DFT results

## KCuC2 (P4_2/mmc)
DD-r²SCANH with spin-orbit coupling results
excess of the least direct gap over the band gap by DD-r2SCANH: 0.00 eV